ordered Mg0.6Hg0.4Se0.1S0.1Te0.8 [Pm]
functional: HSE06 hybrid DFT
energy of mixing from Mg3Hg2STe4 and Mg3Hg2SeTe4 in the R3m structure: -0.864 meV/atom